{"formula": "otherwise clean InP(001) with the (2×4) mixed-dimer reconstruction", "case": "reaction H* → H(g) (desorption of a radical) at a surface In atom, with a bare neighbouring P atom, 2.77 nm² surface cell", "xc": "r2SCAN+rVV10", "length of the In-H bond before it breaks [Å]": 1.74}